Calculated properties

## AgGaSn2 (space group P4/mmm)
r²SCAN results
absorption of a small sphere in water (400 to 700 nm): 5.7 μm²/μm³
absorption of a small sphere in water (700 to 1350 nm): 1.6 μm²/μm³

## La5Te4S (space group I4/mmm)
r2SCAN+rVV10 results
absorption of a small sphere in water (400 to 700 nm): 20 μm²/μm³
absorption of a small sphere in water (700 to 1350 nm): 22 μm²/μm³

## YScInAl (space group P4mm)
r²SCAN results
absorption of a small sphere in water (400 to 700 nm): 14 μm²/μm³
absorption of a small sphere in water (700 to 1350 nm): 3.9 μm²/μm³

## Heusler ScPd2Sn
r²SCAN results
absorption of a small sphere in water (400 to 700 nm): 18 μm²/μm³
absorption of a small sphere in water (700 to 1350 nm): 6.3 μm²/μm³

## Mg2Ni3Si (space group P63/mmc)
r²SCAN results
absorption of a small sphere in water (400 to 700 nm): 20 μm²/μm³
absorption of a small sphere in water (700 to 1350 nm): 4.6 μm²/μm³

## CoRhIr (space group P3m1)
r²SCAN results
absorption of a small sphere in water (400 to 700 nm): 8.9 μm²/μm³
absorption of a small sphere in water (700 to 1350 nm): 1.7 μm²/μm³

## Th2In (space group I4/mcm)
r²SCAN results
absorption of a small sphere in water (400 to 700 nm): 14 μm²/μm³
absorption of a small sphere in water (700 to 1350 nm): 3.3 μm²/μm³

## SrAuIn2 (space group P21/m)
r²SCAN results
absorption of a small sphere in water (400 to 700 nm): 15 μm²/μm³
absorption of a small sphere in water (700 to 1350 nm): 4.4 μm²/μm³